DFT-PBEsol gives the band of the rock of NH2 bonded to two Si (one mode per cell) at the reacting site after the step N-H* + MoF6 → N-MoF5* + HF on β-Si3N4(0001) functionalized with NH2 at 6.0/nm² and NH at 6.0/nm² (1.5 nm² per periodic cell) (remark: such values missed their lab check in r2SCAN+rVV10; the product may have lower forms; less sure, as it couples to atoms that were held) a harmonic frequency ω of 820 cm-1. DFT-PBEsol gives the band of the bend of GeH bonded to three Si (2 modes per cell) at the reacting site before the step Cl* + H* → HCl(g) (at neighbouring atoms of two dimers in one row (Si-Cl and Ge-H)) on Si(001)-2×1 without spectator adsorbates (2.4 nm² per periodic cell) an ω_harm (intensity-weighted mean) of 525 cm-1.